Compound	Space group	System	Theory	Remark	Result
4H-SiC	-	$\mathrm{F_{i}}$–$\mathrm{Si_{C}}$, ground-state structure at each charge state q	DD-r2SCAN	not checked against measurements	lowest principal value of the elastic dipole (positive if it expands the crystal) (charge +3, Fermi level at the valence band top) -0.9 eV; middle principal value of the elastic dipole (positive if it expands the crystal) (charge +3, Fermi level at the valence band top) 35.0 eV; highest principal value of the elastic dipole (positive if it expands the crystal) (charge +3, Fermi level at the valence band top) 42.2 eV
clean Ir(111)	-	band of the skeletal bend at N bonded to two C, Hf and Ir (mixed with the Hf-N stretch of N bonded to two C, Hf and Ir; the higher in wavenumber of 2 such; one mode per cell) at the reacting site after the step Hf(NMe2)4 → Hf(NMe2)3* + NMe2*, cell area 1.0 nm²	DFT (PBEsol)	not checked against measurements; the product may have lower forms	infrared intensity (per cell, field normal to the surface) 0.1 km/mol
Ti$_{3}$SiC$_{2}$	No. 194	Be diffusion via vacancies, substitutional on the Si site, paired with V_Si	DFT (r2SCAN)	-	Bader charge of Be (in the lowest state) -0.29 e; magnetic moment of Be (in the lowest state) 0 μB; relaxation volume (in the lowest state) -0.2 Å³; shortest Be-Ti distance (in the lowest state) 2.68 Å; shortest Be-Si distance (in the lowest state) 2.79 Å
wurtzite AlN	P63mc	Zn on Al's site next to Zr on Al's site, charge +1, spin 1/2, about Cs symmetry, nucleus: Zn with 4 N at 1.96 to 2.18 Å, part of the defect, 2.18 Å from the atom with the most spin	r2SCAN on HSE06 geometries	-	quadrupole coupling eQVzz/h of ⁶⁷Zn 46.8 MHz; net spin on the atom (in its Voronoi cell) 0.057 electrons
Al(111)/wz-AlN(0001)/Al(111) heterostructure under short-circuit conditions	-	8 cation planes thick, fcc Al strained to fit the film, abrupt single-domain model, polarized from bottom to top, with one N vacancy in the layer of cation plane 6 from the bottom, one per 58 Å², neutral cell, planes counted from the interface that the polarization points away from	r2SCAN+rVV10	not checked against measurements; an electrode reconstructed	density of states at the Fermi level in cation plane 7 0.0046 per eV per cation; density of states at the Fermi level in cation plane 8 0.037 per eV per cation
reaction Ni(iPr-amd)2* → Ni(iPr-amd)* + iPr-amd* on Ni/Si-terminated NiSi(111) precovered with 2.6 Si per nm²	-	1.54 nm² cell, iPr-amd: N,N'-diisopropylacetamidinate	rev-vdW-DF2	this method missed its lab check on clean surfaces' barriers; the surface itself rearranges; the layer rearranges into a higher form than its reference, and a lower one may exist; the path may rise further; only an estimate, as no saddle converged	activation barrier from the adsorbed reactant 1.60 eV
dimerized (100) face of Si$_{0.5}$Ge$_{0.5}$, each dimer carrying OH on its silicon atom and H on its germanium atom, with the OH groups zigzagging from side to side along the row	-	C atom (in C2H6Al; bonded to 3 H and Al; one of 2 alike) of reacted AlMe3 (split into C2H7AlO (with OH from the slab, with no bond to the surface) and CH3 (on Si)), θ = 0.82 nm⁻²	r2SCAN ΔSCF on r2SCAN+rVV10 geometries	its lab check passed, but had no case like this; one random arrangement of the alloy; other products may be lower	core-level C 1s binding energy (from the vacuum level of the adsorbate-free surface, calibrated to one measured line) 288.14 eV
the gas-phase dissociation Si(iBu)F3 → Si(iBu)F2 + F	-	-	CCSD(T)//ωB97X-D3(BJ)	not checked against measurements	bond dissociation energy at 0 K 7.12 eV
amorphous In-Zn oxide (In:Zn = 2:1)	-	O atom (bonded to 4 In; 3.71 Å from the defect) at an O vacancy (charge +2; the missing O was bonded to 2 In and 2 Zn; nearest metals Zn at 2.1 Å, In at 2.4 Å, Zn at 2.5 Å, In at 2.7 Å and In at 3.2 Å)	HSE06 on r2SCAN geometries	such values missed their lab check; a learned potential made the glass; the sign means little, as η is near 1	quadrupole coupling C_Q of ¹⁷O 2.14 MHz
subsurface S_i below the stepped Rh(211) surface	-	1.4 S atoms/nm², lowest-energy site 2.15–4.3 Å below the surface	rev-vdW-DF2	metastable, as a structure with a displaced host atom lies lower	largest displacement of a host atom 0.39 Å; strain energy of the host lattice 2.34 eV
Ti$_{2}$AlC	No. 194	nitrogen trapped by the aluminum vacancy, 2 Al and 2 Ti around the nitrogen atom	PBEsol on rescaled r2SCAN geometries	not checked against measurements	binding energy of interstitial N to the vacancy (positive if they attract, without zero-point energy) 0.11 eV; binding energy of interstitial N to the vacancy (positive if they attract, with zero-point energy from r2SCAN) 0.13 eV
cubic Y2O3	Ia-3	interstitial O next to interstitial O, charge +1, spin 1/2, about C1 symmetry, nucleus: O with 1 O at 1.32 Å and 3 Y at 2.33 to 2.64 Å, 1.32 Å from the atom with the most spin	hybrid DFT (HSE06)	-	net p spin on the atom (in its PAW sphere) 0.305 electrons
a-In-Zn-O (cation ratio In:Zn = 1:2)	-	O atom (bonded to 1 In and 3 Zn; 2.70 Å from the defect) at an O vacancy with two H 4.3 Å away (charge 0; as two H on metals; the missing O was bonded to 4 In; the metals nearest to the vacant site are In at 2.2 Å, In at 2.7 Å, In at 2.7 Å, In at 2.9 Å and Zn at 3.0 Å)	DFT (r2SCAN)	not checked against measurements; a learned potential made the glass; includes a lasting rearrangement of the glass; with the core hole its sign may differ	initial-state O 1s binding-energy shift (relative to its element's mean in the defect-free film) -0.15 eV; initial-state O 1s binding-energy shift (relative to the same atom without the defect) -0.42 eV
CoAl	No. 221	free-standing [100] nanowire (d = 2.11 nm), 88-atom Al$_{44}$Co$_{44}$ repeat unit, competing spin configuration, largest moment 1.41 μB, sum of moments 7.72 μB	DFT (PBEsol)	-	relative energy per 88-atom cell (above its spin state with moments of up to 1.41 μB that sum to 9.74 μB) 0.002 eV
beta-Si$_{3}$N$_{4}$	-	$\mathrm{Tc_{Si}}$, total magnetic moment 0 μB for q = -3 and 1 μB for q = -4, metastable configuration at q = -4	DFT (r2SCAN)	one charge is never the lowest (negative U); an unsure charge correction; one charge would lose its carrier to a band; such values missed their lab check	relaxation energy (charge -3, from the geometry of charge -4) 1.14 eV; Huang Rhys factor (charge -3, from the geometry of charge -4) 27; effective phonon energy (charge -3, along the -3/-4 configuration coordinate) 37 meV; relaxation energy (charge -4, from the geometry of charge -3) 0.87 eV; Huang Rhys factor (charge -4, from the geometry of charge -3) 22; effective phonon energy (charge -4, along the -3/-4 configuration coordinate) 32 meV
gas-phase oxidative addition Pt(CH3)2(cod) + HF → PtH(CH3)2(cod)F	-	cod: 1,5-cyclooctadiene	r2SCAN-D4//ωB97X-D3(BJ)	the same calculation in ωB97M-V missed its lab check on transition metals' reaction enthalpies; the path may end in a higher isomer of the product	reaction enthalpy at 298 K 31.2 kJ/mol